{"compound": "Hf-Zr compound HfZr", "space_group": "P-6m2, #187", "system": "(10-11) surface", "method": "r²SCAN", "E_surf [J m-2]": 1.86}
{"compound": "9R-barium ruthenate(10-11) surface", "space_group": "R-3m, #166", "method": "r²SCAN", "E_surf [J m-2]": 0.84}
{"compound": "manganese iron germanide (Mn2FeGe3)", "space_group": "Cmmm, #65", "system": "(221) surface", "method": "r²SCAN", "E_surf [J m-2]": 1.41}
{"compound": "zirconium nickel silicide (Zr2Ni3Si4)", "space_group": "Cmce, #64", "system": "(111) surface, no spin", "method": "r²SCAN", "E_surf [J m-2]": 1.98}
{"compound": "molybdenum nickel phosphide (Mo2NiP)", "space_group": "I-42m, #121", "system": "(110) surface, no spin", "method": "r²SCAN", "E_surf [J m-2]": 1.33}
{"compound": "magnesium mercury zinc selenide (Mg2HgZnSe4)", "space_group": "I-42m, #121", "system": "(110) surface", "method": "r2SCAN+rVV10", "E_surf [J m-2]": 0.52}
{"compound": "barium indium iodide (Ba4InI3)", "space_group": "P2/c, #13", "system": "(010) surface", "method": "r2SCAN+rVV10", "E_surf [J m-2]": 0.33}
{"compound": "Mg3Se2S(010) surface", "space_group": "Cc, #9", "method": "r2SCAN+rVV10", "E_surf [J m-2]": 0.69}
{"compound": "Ta4BeB3", "space_group": "Amm2", "system": "(211) surface", "method": "r²SCAN", "E_surf [J m-2]": 3.48}
{"compound": "Sc-Ti-Co compound Sc4TiCo5", "space_group": "P4/mmm, #123", "system": "(111) surface", "method": "r²SCAN", "E_surf [J m-2]": 2.05}
{"compound": "LiHf2N3", "space_group": "Cmcm", "system": "(001) surface", "method": "r²SCAN", "E_surf [J m-2]": 1.20}
{"compound": "Pd-Ag compound PdAg6", "space_group": "R-3m, #166", "system": "(10-11) surface", "method": "GGA-PBEsol", "E_surf [J m-2]": 1.24}
{"compound": "Ta-In compound Ta3In", "space_group": "P4/mmm, #123", "system": "(001) surface", "method": "r²SCAN", "E_surf [J m-2]": 1.75}
{"compound": "3R-silver gallium oxide(01-12) surface", "method": "r2SCAN+rVV10", "E_surf [J m-2]": 1.04}
{"compound": "Ac-Rh compound Ac7Rh5", "space_group": "Cmcm, #63", "system": "(041) surface", "method": "r²SCAN", "E_surf [J m-2]": 0.64}
{"compound": "scandium oxide (Sc20O19)", "space_group": "I4/m, #87", "system": "(130) surface", "method": "r²SCAN", "E_surf [J m-2]": 1.21}